Computed values

r2SCAN+rVV10 predicts that orthorhombic Am1 Cs1 Cu1 S3 in Cmcm has a net magnetization of 0.83 Bohr magnetons per atom.
r2SCAN predicts that tetragonal Ga1 Mn1 Pd5 in P4/mmm has a net magnetization of 0.00 Bohr magnetons per atom.
r2SCAN+U predicts that monoclinic Co1 O6 Pd1 Y2 in P2_1/c has a net magnetization of 0.00 Bohr magnetons per atom.
r2SCAN predicts that monoclinic Ge1 Mn5 Pd6 in C2/m has a net magnetization of 0.35 Bohr magnetons per atom.
r2SCAN gives cubic Co1 Fe1 Mn1 V1 in F-43m a net magnetization of 1.24 Bohr magnetons per atom.
r2SCAN predicts that trigonal Hf1 N1 Zr1 in P3m1 has a net magnetization of 0.07 Bohr magnetons per atom.
r2SCAN+U predicts that trigonal Cr1 O6 Ta1 Ti1 in P-31c has a net magnetization of 0.00 Bohr magnetons per atom.
r2SCAN gives tetragonal B1 Fe2 Si2 Y1 in P4/mmm a net magnetization of 0.56 Bohr magnetons per atom.